Simulation summary

Ru substituting for Co (9-fold site) in AlCoHf (P31m, No. 157) (1/9 substitution) was studied in PBEsol, where its D(E) averaged from about 0.4 eV below to about 0.4 eV above EF equals 0.697 states/eV per atom.
Within optPBE-vdW, a neutral Ru antisite on the Cu site (4-fold site) in Cu2O5Ru (C2/m, No. 12) (32-atom simulation cell) is found to have a D(E) averaged from about 0.4 eV below to about 0.4 eV above EF of 0.627 states/eV per atom.